DFT results

Calculations on the dissociation of adsorbed CH₂CHCC into adsorbed CHCHCC and H on Mo(110) with optB88-vdW//rev-vdW-DF2 (remark: the same calculation in rev-vdW-DF2 missed its lab check) yield an activation barrier from the adsorbed reactant of 0.57 eV.
Calculations on the reaction Ru(cymene)(chd)* → Ru(cyclo[C(C(CH3)2)CHCHC(CH3)CHCH])(chd)* + H* on Ru(0001) precovered with 5.7 NH per nm² (1.59 nm² cell, chd: 1,3-cyclohexadiene, cymene: p-cymene) with rev-vdW-DF2 (remark: this method missed its lab check on clean surfaces' barriers; the barrier may be too high, as the path starts above the reactants' lowest state) yield an activation barrier from the adsorbed reactant of 0.76 eV.